DFT results

## Dy9S8F11 in #194
r2SCAN+rVV10 with independent particles and HSE06's gap results
Abbe no.: 21.1
polarization anisotropy of the absorption onset: 0.02 eV
electronic contribution to the relative permittivity at the independent-particle level: 4.87
theoretical maximum solar cell efficiency for a film 500 nm thick: 1.9 %
linear absorption coefficient at a wavelength of 589 nm: 0.00 per μm

## Ac2HPO2 in #63
r2SCAN+D4 results
calculated minimum direct band gap: 1.63 eV

## RhVO4 (rhodium vanadate) in #78, gap: G0W0, wavelength: 248, period: 100, width: 30, height: 150
r2SCAN with the gap of G₀W₀@r2SCAN, with independent particles results
n_film(248 nm): 2.33
film extinction coefficient at 248 nm: 1.60

## SnSiS4 in C2/m
r2SCAN+rVV10 results
formation enthalpy: -0.59 eV per atom